MoBr4(ads) → MoBr3(ads) + Br(ads) on Si-terminated Mo3Si(110), N(CH3)2-precovered at 3.7 nm⁻², 1.35 nm² cell by rev-vdW-DF2 (remark: the layer rearranges into a higher form than its reference, and a lower one may exist; the search may have missed a lower arrangement of the layer) => TS Mo···Br distance (bond cleavage) 3.33 Å, abs(ν_imag) at the TS, rigid slab 23 1/cm, q_ads(TS), net Bader charge -1.23 e, E_ZPE(TS) − E_ZPE(IS) 0.00 eV
conversion of MoBr2* and H* into MoBr* and HBr* over the silicon-terminated (10-11) facet of hexagonal MoSi2 by rev-vdW-DF2 => TS Mo···Br distance (bond cleavage) 3.79 Å, forming Br-H bond distance at the TS 1.49 Å, abs(ν_imag) at the TS, rigid slab 19 1/cm, q_ads(TS), net Bader charge -0.15 e, E_ZPE(TS) − E_ZPE(IS) -0.03 eV